formula & space group & case & theory & result & experiment \\
\hline
InGa2P3 & I-4m2 & - & r²SCAN+rVV10 & formation energy -0.4 eV per atom & - \\
NiAs-type MnTe & - & - & r²SCAN+rVV10 & formation energy -0.6 eV per atom & formation enthalpy -26.6 kcal/mol (298 K, calorimetry) \\
MgBe2S3 & Cmc2_1 & - & r²SCAN+rVV10 & bulk modulus 84 GPa & - \\
CsNiO2 & C2/m & temperature: 300 & r²SCAN+U & share of the heat-carrying phonons' scattering that is by four-phonon collisions at 300 K by the Boltzmann equation in r2SCAN+U 20.0 %; free path beyond which half of the heat is carried at 300 K by the Boltzmann equation in r2SCAN+U 8.5 nm & - \\
Tl2ZrSe3 & P2_1/m & - & r2SCAN & volume 29 Å³ per atom & - \\
NaLiB2C2 & P6_3/mmc & pair: Li Na & a learned potential, in random cells that it relaxed and DFT didn't & ordering energy by a learned potential, in cells that it relaxed and DFT didn't 32 meV per atom & - \\
Ag2AlBTe4 & I-4 & temperature: 300 & Boltzmann equation in PET-MAD, on a structure that the potential relaxed and DFT didn't & mean lattice thermal conductivity at 300 K by the Boltzmann equation in a learned potential 1.88 W/(m K); lattice thermal conductivity in its best direction at 300 K by the Boltzmann equation in a learned potential 1.93 W/(m K); lattice thermal conductivity in its worst direction at 300 K by the Boltzmann equation in a learned potential 1.79 W/(m K); ratio of the best direction's lattice thermal conductivity to the worst's at 300 K by the Boltzmann equation in a learned potential 1.07; mean lattice thermal conductivity with one isotope of each element at 300 K by the Boltzmann equation in a learned potential 1.90 W/(m K); mean width of the phonons, as a share of their frequency, at 300 K by the Boltzmann equation in a learned potential 2.24 % & - \\
Rh3Ge2Sb & P6/mmm & - & vdW-DF-cx & formation energy -0.4 eV per atom & - \\
LiZrNiIn & F-43m & - & r2SCAN & volume 16 Å³ per atom & - \\
Mo2O3 & P6_322 & - & r²SCAN+U & density 6.78 g/cm³; energy above competing phases 106 meV/atom & - \\
MgB2O4 & P21 & - & r2SCAN & magnetic moment 0.0 μB per atom & - \\
NaSr2SbS4 & Cm & - & r²SCAN+rVV10 & volume 26 Å³ per atom & - \\